DFT results

Within MS-B86bl, Sn₂Ag₂Ba (I4/mmm, #139) is found to have a density of states within about 0.2 eV of the Fermi energy of 0.358 states/eV per atom.

The neutral point defect Ag_Al in AlAgYLa (F4̄3m, #216) (32-atom supercell) was studied in r2SCAN (remark: doubtful: the cell's symmetry or starting geometry may have kept it from a lower structure), where its mean outward NN displacement Δr around the defect equals -0.012 angstrom and its displacement d_max of the most displaced host atom equals 0.035 angstrom.

Within PBEsol, a TiZrTe₃(0 1 0) slab (P2₁/m, #11) (7.6 Å thick layer) is found to have a density of states within about 0.2 eV of the Fermi energy of 0.608 states/eV per atom.

A neutral Sc interstitial in ScPbIO6 (P312) (27-atom cell) was studied in PBEsol, where its net μ_spin per cell equals 0.999 Bohr magnetons and its largest atomic spin magnetic moment equals 0.128 Bohr magnetons.